Computed values

r²SCAN+D3(BJ) gives ordered InP₀.₅Sb₀.₅(0 1 0) (space group #11) (11.0 Å slab) a work function of 4.3 eV. r²SCAN predicts that Fe₂Pt₂Ni₃(0 0 1) (space group #139) (12.4 Å slab) has a work function of 4.6 eV. sX-LDA predicts that CaY₂As₂(1 0 0) (space group #127) (3.9 Å slab) (remark: doubtful: this k-mesh is coarse for a metal) has a work function of 3.4 eV. BEEF-vdW predicts that the (10-10) surface of Sr2Zn6Ga3 (space group P-62m) (20.0 Å film) has a work function of 3.4 eV. PBEsol predicts that Zr₂Co₂Al(1 0 0) (space group #127) (6.9 Å slab) has a work function of 3.6 eV. BLYP predicts that TaAu₂Cu(1 1 0) (space group #123) (4.1 Å slab) has a work function of 4.0 eV. r²SCAN predicts that the (100) surface of Co4Pt3 (space group I4/mmm) (5.3 Å film) (remark: doubtful: the cells may differ in a second way, such as a distortion that only some of them made, so their differences needn't come from the stated change) has a work function of 4.9 eV. r²SCAN predicts that a slab model of the (100) surface of ordered Hf₀.₅Zr₀.₅Zn₂ (thickness ≈ 8 Å, indexed as {11-20} in the underlying hexagonal cell) has a work function of 4.5 eV. r²SCAN gives BaAu₃Si(112̄0) (space group #160) (6.8 Å slab) (remark: doubtful: the cells may differ in a second way, such as a distortion that only some of them made, so their differences needn't come from the stated change) a work function of 3.8 eV. r²SCAN+SOC gives TaW₄(1 0 0) (space group #87) (10.7 Å slab) a work function of 4.4 eV. rMS-RPBEl gives a slab model of the (110) surface of SrCa₂Al (approximately 8 Å thick, indexed in the ordered unit cell, with La on the outermost Ca sites) a work function of 2.7 eV. LDA gives a 2D sheet of ZrTi₂SnSe₈ (space group #12) (layer number N = 1) a work function of 5.8 eV.